Calculated properties

HSE06 hybrid DFT predicts that Hf on Ge's site next to a vacancy of O in alpha-quartz GeO2 [P3121] (in its lowest form at each charge) (remark: not checked against measurements) has a lowest principal value of the elastic dipole (positive if it expands the crystal) (charge +2, Fermi level at the valence band top) of -4.2 eV, a middle principal value of the elastic dipole (positive if it expands the crystal) (charge +2, Fermi level at the valence band top) of -0.4 eV and a highest principal value of the elastic dipole (positive if it expands the crystal) (charge +2, Fermi level at the valence band top) of 8.5 eV.

HSEsol gives F substituting for O neighboring Ca substituting for La (F$_\text{O}$–Ca$_\text{La}$) in rhombohedral LaAlO$_{3}$ [R-3c, rhombohedral] (most stable geometry for each charge state) (remark: rough, as the host's stress is far from linear; depends on the cell's size; not checked against measurements) a lowest principal value of the elastic dipole (positive if it expands the crystal) (charge 0) of -10.3 eV, a middle principal value of the elastic dipole (positive if it expands the crystal) (charge 0) of -8.5 eV and a highest principal value of the elastic dipole (positive if it expands the crystal) (charge 0) of 13.6 eV.

DD-r2SCAN gives N substituting for C neighboring Al substituting for Si (N$_\text{C}$–Al$_\text{Si}$) in 4H-SiC [P6$_{3}$mc, hexagonal] (most stable geometry for each charge state) (remark: not checked against measurements) a lowest principal value of the elastic dipole (positive if it expands the crystal) (charge 0) of -0.4 eV, a middle principal value of the elastic dipole (positive if it expands the crystal) (charge 0) of 0.8 eV and a highest principal value of the elastic dipole (positive if it expands the crystal) (charge 0) of 1.5 eV.

r2SCAN meta-GGA gives Mg substituting for Al neighboring Mg substituting for Al (Mg$_\text{Al}$–Mg$_\text{Al}$) in alpha-Al$_{2}$O$_{3}$ [R-3c, rhombohedral] (most stable geometry for each charge state) (remark: the supercell may bias an open shell's anisotropy; not checked against measurements) a lowest principal value of the elastic dipole (positive if it expands the crystal) (charge 0) of 9.9 eV, a middle principal value of the elastic dipole (positive if it expands the crystal) (charge 0) of 16.7 eV and a highest principal value of the elastic dipole (positive if it expands the crystal) (charge 0) of 18.7 eV.

r2SCAN meta-GGA gives Sc substituting for Hf neighboring Mg substituting for Hf (Sc$_\text{Hf}$–Mg$_\text{Hf}$) in ordered Hf$_{0.5}$Zr$_{0.5}$O$_{2}$ [Pc, monoclinic] (ordered alloy, ground-state structure in each charge state) (remark: not checked against measurements) a lowest principal value of the elastic dipole (positive if it expands the crystal) (charge -1, Fermi level at the valence band top) of -4.0 eV, a middle principal value of the elastic dipole (positive if it expands the crystal) (charge -1, Fermi level at the valence band top) of 6.8 eV and a highest principal value of the elastic dipole (positive if it expands the crystal) (charge -1, Fermi level at the valence band top) of 10.9 eV.

DD-r2SCAN predicts that Cu substituting for Ga neighboring an As antisite on the Ga site (Cu$_\text{Ga}$–As$_\text{Ga}$) in GaAs (most stable geometry for each charge state) has a lowest principal value of the elastic dipole (positive if it expands the crystal) (charge -1, Fermi level at the valence band top) of -0.7 eV, a middle principal value of the elastic dipole (positive if it expands the crystal) (charge -1, Fermi level at the valence band top) of 1.7 eV and a highest principal value of the elastic dipole (positive if it expands the crystal) (charge -1, Fermi level at the valence band top) of 1.9 eV.

DD-r2SCAN predicts that Bi on Si's site next to a vacancy of Si in diamond cubic Si [Fd-3m] (in its lowest form at each charge) (remark: the spin is unsure) has a lowest principal value of the elastic dipole (positive if it expands the crystal) (charge +1, Fermi level at the valence band top) of -4.3 eV, a middle principal value of the elastic dipole (positive if it expands the crystal) (charge +1, Fermi level at the valence band top) of 2.4 eV and a highest principal value of the elastic dipole (positive if it expands the crystal) (charge +1, Fermi level at the valence band top) of 7.0 eV.

HSE06 hybrid DFT gives La substituting for Hf neighboring C substituting for O (La$_\text{Hf}$–C$_\text{O}$) in ferroelectric orthorhombic HfO$_{2}$ (most stable geometry for each charge state) (remark: not checked against measurements) a lowest principal value of the elastic dipole (positive if it expands the crystal) (charge -1, Fermi level at the valence band top) of 15.2 eV, a middle principal value of the elastic dipole (positive if it expands the crystal) (charge -1, Fermi level at the valence band top) of 20.2 eV and a highest principal value of the elastic dipole (positive if it expands the crystal) (charge -1, Fermi level at the valence band top) of 33.6 eV.